r²SCAN+rVV10 and r²SCAN predicts that α-GeTe (R3m) has a longitudinal e_max of 2.75 C m⁻², a highest longitudinal piezoelectric charge constant d of 78.8 pC/N, a max. shear d coefficient of 155 pC/N, a magnitude of the piezoelectric charge constant under hydrostatic pressure of 30.6 pC/N, a maximum longitudinal g coefficient of 120 mV m/N and a square of the maximum thickness-mode electromechanical coupling factor of 17.3 %.